Calculated properties

L10 NiFe, initial structure: P4/mmm
functional: PET-OMat-S (machine-learned potential)
E − E(CsCl-type): -143.9 meV atom⁻¹

FePt [R-3m]
functional: MEAM (force field)
E − E(CsCl-type): -94.38 meV atom⁻¹